Formula & Symmetry & System & Functional & Result \\
\hline
NbWRu2Ni2 & Imm2 & - & DFT-PBEsol & density of electronic states g(E) within roughly 0.2 eV on either side of the Fermi level 1.279 states/eV per atom \\
Ag6PS6Sb & R3, no. 146 & - & DFT-PBEsol & calculated density 5.652 g cm⁻³; mean NN distance 2.357 Å; cell parameter a 10.76 Å; c-axis lattice parameter 8.723 Å; average of the 3 shortest interatomic distances from the Sb site 2.486 Å \\
Al2Co3Cu3 & Amm2, no. 38 & - & WC & net magnetization 0.28 Bohr magnetons per atom \\
GeSi3TiZr & C2, no. 5 & uniaxially strained by +1.2% along [001] & DFT (r2SCAN) & V/N 15.9 Å³ per atom \\